compound  symmetry  method  remark  energy relative to the ordered Pnnm structure [meV/atom]
WSeTe  Pnma, no. 62  B3LYP  doubtful: it includes the strain energy of another functional's geometry  -1.520